Relaxed structures from a DFT study of As on Si's site at the Si core of the Lomer edge dislocation in SiC (F-43m)

They can include metastable forms and reference structures, such as a clean host or a free molecule. Learned potentials proposed many of the starting structures, and made any amorphous part.

The defect in the dipole's cell (AsC280Si279, charge +1), relaxed in r2SCAN:
560
Lattice="15.3561 -15.482 -1.5404 15.3562 15.482 1.5401 0 0 12.3218" pbc="T T T"
Si 15.302 -13.828 0.001
C 13.915 -12.653 0
C 16.967 -12.727 0.002
Si 15.743 -9.396 0.003
Si 18.825 -9.42 0.023
Si 12.735 -9.319 0.001
Si 9.728 -9.208 0
C 14.276 -8.265 0
C 17.312 -8.303 0
C 20.432 -8.349 0.001
C 8.187 -8.195 0
C 11.27 -8.207 0
Si 6.649 -5.163 0
Si 9.726 -5.163 0
Si 12.735 -5.073 0
Si 15.732 -4.988 0
Si 18.82 -4.944 0.001
Si 21.966 -4.874 0.001
Si 25.12 -4.878 0
C 8.187 -4.176 0
C 5.178 -4.059 0
C 11.197 -4.059 0
C 14.165 -3.907 0
C 17.215 -3.86 0
C 20.339 -3.79 0
C 26.746 -3.792 0
C 23.543 -3.692 0
Si 7.043 -1.045 0.001
Si 9.342 -1.043 0
Si 4.18 -0.684 0
Si 12.205 -0.682 0
Si 1.115 -0.593 0
Si 15.254 -0.585 0
Si 18.357 -0.515 0
Si 28.726 -0.52 0
Si 21.55 -0.363 0
Si 25.534 -0.366 0
C 15.066 -14.908 1.541
Si 14.07 -11.565 1.541
Si 17.119 -11.632 1.544
C 18.762 -10.559 1.541
C 15.665 -10.49 1.54
C 12.677 -10.375 1.54
Si 8.187 -7.184 1.54
Si 11.272 -7.187 1.541
Si 14.286 -7.195 1.541
Si 17.323 -7.187 1.544
Si 20.435 -7.193 1.546
Si 23.546 -7.2 1.544
C 6.64 -6.176 1.54
C 9.734 -6.176 1.54
C 12.778 -6.119 1.54
C 15.787 -6.082 1.54
C 18.867 -6.073 1.541
C 21.988 -6.033 1.541
Si 8.189 -3.176 1.541
Si 5.252 -3.019 1.541
Si 11.126 -3.019 1.54
Si 14.043 -2.823 1.54
Si 17.097 -2.758 1.54
Si 20.256 -2.663 1.54
Si 26.828 -2.668 1.54
Si 23.542 -2.535 1.54
C 6.771 -2.048 1.541
C 9.605 -2.05 1.54
C 3.931 -1.758 1.541
C 12.447 -1.761 1.54
C 15.466 -1.672 1.54
C 18.56 -1.612 1.54
C 28.526 -1.614 1.54
C 21.772 -1.48 1.54
C 25.315 -1.481 1.54
Si 6.274 1.418 1.546
Si 10.158 1.426 1.542
Si 3.021 1.576 1.545
Si 13.334 1.594 1.541
Si 16.42 1.661 1.54
Si 19.439 1.758 1.54
Si 27.644 1.756 1.541
Si 22.254 2.086 1.54
Si 24.831 2.085 1.54
C 8.181 2.407 1.542
C 11.598 2.654 1.541
C 14.764 2.756 1.54
C 17.816 2.829 1.54
C 20.701 3.048 1.54
C 26.386 3.047 1.54
C 23.544 3.322 1.54
Si 9.757 5.945 1.543
Si 12.905 6.038 1.541
Si 15.984 6.084 1.54
Si 18.994 6.162 1.54
Si 22.002 6.274 1.54
C 8.19 7.114 1.541
C 11.298 7.127 1.54
C 14.417 7.177 1.54
C 17.454 7.217 1.54
C 20.46 7.275 1.54
Si 18.996 10.408 1.54
Si 12.909 10.532 1.54
Si 15.999 10.491 1.54
C 14.515 11.62 1.54
C 17.567 11.575 1.54
C 4.79 2.633 1.576
Si 6.629 5.973 1.565
Si 15.31 -13.822 3.081
C 13.916 -12.653 3.081
C 16.97 -12.725 3.081
Si 15.745 -9.396 3.082
Si 18.827 -9.435 3.086
Si 12.736 -9.32 3.081
Si 9.728 -9.208 3.081
C 14.276 -8.265 3.08
C 17.313 -8.304 3.08
C 20.432 -8.349 3.081
C 8.187 -8.195 3.081
C 11.27 -8.208 3.081
Si 6.649 -5.163 3.081
Si 9.726 -5.162 3.081
Si 12.735 -5.073 3.081
Si 15.731 -4.988 3.081
Si 18.82 -4.944 3.081
Si 21.966 -4.874 3.081
Si 25.121 -4.878 3.081
C 8.187 -4.176 3.081
C 5.178 -4.058 3.081
C 11.197 -4.059 3.081
C 14.165 -3.907 3.081
C 17.215 -3.86 3.08
C 20.339 -3.789 3.08
C 26.747 -3.792 3.081
C 23.543 -3.692 3.081
Si 7.041 -1.043 3.082
Si 9.341 -1.042 3.081
Si 4.179 -0.682 3.081
Si 12.204 -0.681 3.081
Si 1.119 -0.59 3.082
Si 15.253 -0.584 3.081
Si 18.356 -0.515 3.081
Si 28.728 -0.519 3.081
Si 21.55 -0.363 3.081
Si 25.534 -0.365 3.081
C 5.901 0.38 3.082
C 10.481 0.374 3.082
C 2.799 0.512 3.084
C 13.579 0.513 3.081
C 16.666 0.575 3.081
C 19.762 0.672 3.08
C 27.326 0.672 3.081
C 22.725 1.069 3.08
C 24.361 1.067 3.08
Si 8.192 3.578 3.085
Si 4.913 3.778 3.109
Si 11.472 3.76 3.082
Si 14.61 3.849 3.081
Si 17.658 3.917 3.081
Si 20.609 4.1 3.081
Si 26.477 4.099 3.081
Si 23.543 4.287 3.081
C 6.596 4.789 3.082
C 9.777 4.781 3.08
C 12.971 4.921 3.081
C 16.067 4.992 3.081
C 19.054 5.108 3.08
C 22.013 5.269 3.081
C 25.074 5.269 3.08
Si 11.296 8.278 3.081
Si 14.406 8.288 3.081
Si 17.444 8.285 3.081
Si 20.459 8.294 3.081
C 9.742 9.447 3.081
C 12.863 9.406 3.081
C 15.943 9.399 3.081
C 18.953 9.364 3.081
Si 14.631 12.719 3.081
Si 17.69 12.657 3.081
C 16.265 13.809 3.081
C 15.067 -14.907 4.621
Si 14.072 -11.565 4.621
Si 17.121 -11.631 4.621
C 18.761 -10.56 4.621
C 15.665 -10.49 4.621
C 12.677 -10.375 4.621
Si 8.187 -7.184 4.621
Si 11.272 -7.187 4.621
Si 14.286 -7.196 4.621
Si 17.324 -7.189 4.621
Si 20.435 -7.196 4.621
Si 23.545 -7.202 4.621
C 6.64 -6.176 4.621
C 9.734 -6.176 4.621
C 12.778 -6.119 4.621
C 15.787 -6.082 4.621
C 18.866 -6.073 4.621
C 21.988 -6.033 4.621
Si 8.188 -3.175 4.621
Si 5.251 -3.018 4.622
Si 11.126 -3.018 4.621
Si 14.043 -2.823 4.621
Si 17.097 -2.757 4.621
Si 20.256 -2.663 4.621
Si 26.829 -2.667 4.621
Si 23.542 -2.535 4.621
C 6.771 -2.048 4.622
C 9.605 -2.049 4.621
C 3.931 -1.758 4.621
C 12.447 -1.76 4.621
C 15.466 -1.671 4.621
C 18.56 -1.612 4.621
C 28.527 -1.613 4.621
C 21.772 -1.48 4.621
C 25.315 -1.481 4.621
Si 6.243 1.436 4.624
Si 10.148 1.432 4.622
Si 3.046 1.597 4.624
Si 13.332 1.596 4.621
Si 16.42 1.661 4.621
Si 19.439 1.758 4.621
Si 27.647 1.757 4.621
Si 22.254 2.086 4.621
Si 24.832 2.085 4.621
C 8.181 2.41 4.621
C 4.782 2.654 4.623
C 11.596 2.655 4.621
C 14.763 2.756 4.621
C 17.816 2.829 4.621
C 20.701 3.048 4.621
C 26.386 3.047 4.621
C 23.544 3.322 4.621
Si 9.754 5.946 4.622
Si 6.623 5.955 4.627
Si 12.904 6.039 4.621
Si 15.984 6.084 4.621
Si 18.994 6.162 4.621
Si 22.002 6.274 4.621
C 8.188 7.113 4.621
C 11.298 7.128 4.621
C 14.417 7.177 4.621
C 17.454 7.217 4.621
C 20.461 7.274 4.621
Si 18.997 10.408 4.621
Si 12.909 10.532 4.621
Si 15.999 10.491 4.621
C 14.515 11.62 4.621
C 17.567 11.575 4.621
Si 15.31 -13.822 6.16
C 13.916 -12.653 6.161
C 16.97 -12.725 6.161
Si 15.745 -9.396 6.16
Si 18.827 -9.435 6.156
Si 12.736 -9.32 6.161
Si 9.728 -9.208 6.161
C 14.276 -8.265 6.161
C 17.313 -8.304 6.161
C 20.432 -8.349 6.16
C 8.187 -8.195 6.161
C 11.27 -8.208 6.161
Si 6.649 -5.163 6.161
Si 9.726 -5.162 6.161
Si 12.735 -5.072 6.161
Si 15.731 -4.988 6.16
Si 18.82 -4.944 6.16
Si 21.966 -4.874 6.16
Si 25.121 -4.877 6.16
C 8.187 -4.176 6.161
C 5.178 -4.058 6.161
C 11.197 -4.059 6.161
C 14.165 -3.907 6.161
C 17.215 -3.86 6.161
C 20.339 -3.789 6.161
C 26.747 -3.792 6.161
C 23.543 -3.692 6.161
Si 7.041 -1.04 6.162
Si 9.34 -1.041 6.161
Si 4.179 -0.679 6.161
Si 12.202 -0.68 6.161
Si 1.123 -0.586 6.161
Si 15.253 -0.584 6.161
Si 18.356 -0.515 6.161
Si 28.729 -0.518 6.161
Si 21.55 -0.363 6.161
Si 25.535 -0.365 6.161
C 5.9 0.379 6.161
C 10.48 0.375 6.161
C 2.8 0.515 6.161
C 13.578 0.514 6.161
C 16.666 0.575 6.161
C 19.762 0.672 6.161
C 27.326 0.672 6.161
C 22.725 1.069 6.161
C 24.362 1.068 6.161
Si 8.189 3.579 6.161
Si 4.909 3.766 6.161
Si 11.47 3.76 6.161
Si 14.61 3.849 6.161
Si 17.658 3.917 6.161
Si 20.609 4.1 6.161
Si 26.477 4.099 6.161
Si 23.543 4.287 6.161
C 6.596 4.786 6.161
C 9.777 4.782 6.161
C 12.971 4.921 6.161
C 16.067 4.992 6.161
C 19.054 5.108 6.161
C 22.013 5.269 6.161
C 25.074 5.269 6.161
Si 11.296 8.278 6.161
Si 14.406 8.288 6.161
Si 17.444 8.285 6.161
Si 20.459 8.294 6.161
C 9.742 9.447 6.161
C 12.863 9.406 6.161
C 15.943 9.399 6.161
C 18.953 9.364 6.161
Si 14.632 12.72 6.161
Si 17.69 12.658 6.161
C 16.266 13.81 6.162
C 15.066 -14.908 7.7
Si 14.071 -11.565 7.7
Si 17.119 -11.632 7.697
C 18.762 -10.559 7.701
C 15.665 -10.49 7.701
C 12.677 -10.375 7.701
Si 8.187 -7.184 7.701
Si 11.272 -7.187 7.701
Si 14.286 -7.195 7.7
Si 17.323 -7.187 7.698
Si 20.435 -7.193 7.695
Si 23.546 -7.2 7.697
C 6.64 -6.176 7.701
C 9.734 -6.176 7.701
C 12.778 -6.119 7.701
C 15.787 -6.082 7.701
C 18.867 -6.073 7.701
C 21.988 -6.033 7.701
Si 8.188 -3.175 7.701
Si 5.251 -3.018 7.701
Si 11.126 -3.018 7.701
Si 14.043 -2.823 7.701
Si 17.097 -2.757 7.701
Si 20.256 -2.663 7.701
Si 26.829 -2.667 7.701
Si 23.542 -2.535 7.701
C 6.771 -2.048 7.701
C 9.605 -2.049 7.701
C 3.931 -1.758 7.701
C 12.447 -1.76 7.701
C 15.466 -1.671 7.701
C 18.56 -1.612 7.701
C 28.527 -1.613 7.701
C 21.772 -1.48 7.701
C 25.315 -1.481 7.701
Si 6.244 1.437 7.699
Si 10.148 1.432 7.7
Si 3.046 1.597 7.699
Si 13.332 1.596 7.701
Si 16.42 1.661 7.701
Si 19.439 1.758 7.701
Si 27.647 1.757 7.701
Si 22.254 2.086 7.701
Si 24.832 2.085 7.701
C 8.181 2.411 7.701
C 4.782 2.654 7.7
C 11.596 2.655 7.701
C 14.763 2.756 7.701
C 17.816 2.829 7.701
C 20.701 3.048 7.701
C 26.386 3.047 7.701
C 23.544 3.322 7.701
Si 9.755 5.946 7.7
Si 6.623 5.955 7.695
Si 12.904 6.039 7.701
Si 15.984 6.084 7.701
Si 18.994 6.162 7.701
Si 22.002 6.274 7.701
C 8.188 7.113 7.701
C 11.298 7.128 7.701
C 14.417 7.177 7.701
C 17.454 7.217 7.701
C 20.46 7.274 7.701
Si 18.997 10.409 7.701
Si 12.909 10.532 7.701
Si 15.999 10.491 7.701
C 14.515 11.62 7.701
C 17.567 11.575 7.701
Si 15.302 -13.828 9.24
C 13.915 -12.653 9.241
C 16.967 -12.726 9.24
Si 15.743 -9.396 9.239
Si 18.825 -9.419 9.218
Si 12.735 -9.319 9.241
Si 9.728 -9.208 9.241
C 14.276 -8.265 9.241
C 17.312 -8.302 9.242
C 20.432 -8.348 9.24
C 8.187 -8.195 9.241
C 11.27 -8.207 9.241
Si 6.649 -5.163 9.241
Si 9.726 -5.162 9.241
Si 12.735 -5.073 9.241
Si 15.732 -4.988 9.241
Si 18.82 -4.944 9.241
Si 21.966 -4.874 9.24
Si 25.12 -4.878 9.241
C 8.187 -4.176 9.241
C 5.178 -4.058 9.242
C 11.197 -4.059 9.241
C 14.165 -3.907 9.241
C 17.215 -3.86 9.241
C 20.34 -3.79 9.241
C 26.747 -3.792 9.241
C 23.543 -3.692 9.241
Si 7.041 -1.043 9.241
Si 9.341 -1.042 9.241
Si 4.179 -0.682 9.241
Si 12.204 -0.681 9.241
Si 1.119 -0.59 9.24
Si 15.253 -0.584 9.241
Si 18.356 -0.515 9.241
Si 28.728 -0.519 9.241
Si 21.55 -0.363 9.241
Si 25.534 -0.365 9.241
C 5.902 0.38 9.241
C 10.482 0.374 9.24
C 2.8 0.512 9.238
C 13.579 0.513 9.241
C 16.666 0.575 9.241
C 19.762 0.672 9.241
C 27.326 0.672 9.241
C 22.725 1.069 9.241
C 24.361 1.067 9.241
Si 8.192 3.578 9.237
Si 4.913 3.778 9.214
Si 11.472 3.76 9.24
Si 14.61 3.849 9.241
Si 17.658 3.917 9.241
Si 20.609 4.1 9.241
Si 26.477 4.099 9.241
Si 23.543 4.287 9.241
C 6.596 4.789 9.24
C 9.777 4.781 9.241
C 12.971 4.92 9.241
C 16.067 4.992 9.241
C 19.054 5.108 9.241
C 22.013 5.269 9.241
C 25.074 5.269 9.241
Si 11.296 8.278 9.241
Si 14.406 8.288 9.241
Si 17.444 8.285 9.241
Si 20.459 8.294 9.241
C 9.743 9.447 9.241
C 12.863 9.406 9.241
C 15.943 9.399 9.241
C 18.953 9.364 9.241
Si 14.632 12.72 9.241
Si 17.69 12.658 9.241
C 16.266 13.81 9.241
C 4.79 2.634 10.747
C 15.065 -14.909 10.782
Si 14.066 -11.567 10.782
Si 17.093 -11.647 10.782
C 15.662 -10.487 10.782
C 18.729 -10.537 10.781
C 12.676 -10.374 10.782
Si 8.187 -7.184 10.782
Si 11.272 -7.187 10.782
Si 14.286 -7.195 10.782
Si 17.324 -7.186 10.782
Si 20.435 -7.193 10.782
Si 23.544 -7.2 10.782
C 6.64 -6.176 10.782
C 9.734 -6.176 10.782
C 12.778 -6.119 10.782
C 15.788 -6.083 10.782
C 18.867 -6.074 10.781
C 21.988 -6.034 10.782
Si 8.189 -3.176 10.782
Si 5.252 -3.019 10.782
Si 11.126 -3.019 10.781
Si 14.043 -2.823 10.781
Si 17.097 -2.758 10.782
Si 20.256 -2.664 10.782
Si 26.828 -2.668 10.781
Si 23.542 -2.535 10.781
C 6.771 -2.048 10.782
C 9.605 -2.05 10.781
C 3.931 -1.758 10.782
C 12.447 -1.761 10.781
C 15.466 -1.672 10.781
C 18.56 -1.612 10.782
C 28.526 -1.614 10.781
C 21.772 -1.48 10.782
C 25.314 -1.481 10.781
Si 6.274 1.418 10.777
Si 10.158 1.426 10.78
Si 3.021 1.575 10.778
Si 13.334 1.594 10.781
Si 16.42 1.661 10.782
Si 19.44 1.758 10.782
Si 27.644 1.756 10.781
Si 22.254 2.086 10.782
Si 24.831 2.085 10.781
C 8.181 2.407 10.78
C 11.598 2.654 10.781
C 14.764 2.756 10.782
C 17.816 2.829 10.782
C 20.701 3.048 10.782
C 26.386 3.047 10.782
C 23.544 3.322 10.782
Si 9.757 5.945 10.779
Si 6.629 5.974 10.756
Si 12.905 6.038 10.781
Si 15.984 6.084 10.782
Si 18.994 6.162 10.782
Si 22.002 6.274 10.782
C 8.19 7.114 10.781
C 11.298 7.127 10.782
C 14.417 7.177 10.782
C 17.454 7.217 10.782
C 20.46 7.275 10.782
Si 18.997 10.408 10.782
Si 12.909 10.532 10.782
Si 15.999 10.491 10.782
C 14.515 11.62 10.781
C 17.567 11.575 10.782
C 5.908 0.383 12.322
C 10.482 0.373 12.322
C 2.799 0.51 12.322
C 13.579 0.513 12.322
C 16.666 0.575 12.322
C 19.762 0.672 12.322
C 27.325 0.672 12.322
C 22.725 1.069 12.322
C 24.361 1.067 12.322
Si 8.217 3.562 12.322
As 4.917 3.767 12.322
Si 11.475 3.758 12.322
Si 14.611 3.849 12.322
Si 17.659 3.917 12.322
Si 20.609 4.1 12.322
Si 26.476 4.099 12.322
Si 23.543 4.287 12.322
C 6.64 4.816 12.322
C 9.778 4.781 12.322
C 12.971 4.921 12.322
C 16.067 4.992 12.322
C 19.054 5.108 12.322
C 22.013 5.269 12.322
C 25.074 5.269 12.322
Si 11.296 8.278 12.322
Si 14.406 8.288 12.322
Si 17.444 8.285 12.322
Si 20.459 8.294 12.322
C 9.742 9.446 12.322
C 12.862 9.405 12.322
C 15.943 9.399 12.322
C 18.953 9.364 12.322
Si 14.631 12.719 12.322
Si 17.69 12.657 12.322
C 16.266 13.809 12.321
